We ran r2SCAN meta-GGA on In-site Cu complexed with added H near the boundary between amorphous Al₂O₃ and the (001) face of bixbyite In₂O₃ (3.7 Å past interface 1 into the bixbyite In₂O₃) (remark: one site in one model; one charge is only metastable; the same calculation in HSE06 missed its lab check) and found that its charge-transition level (0/-1) above the valence band edge of bixbyite In₂O₃ is 2.62 eV.